Crystal  Space group  Functional  Result
ordered Cs0.5Rb0.5N3  P4/nbm  r2SCAN  bulk modulus B_0 19 GPa
RhZr4As  I422  r2SCAN  volume 19.7 Å3/atom
CsSb3O4I2  P1  DD-RSH-CAM with spin-orbit coupling  calculated DD-RSH-CAM E_g(min. direct) − E_g(fundamental) 0.02 eV
ReZn2Ge2  Fmmm  r2SCAN  magnetization M 0.00 Bohr magnetons per atom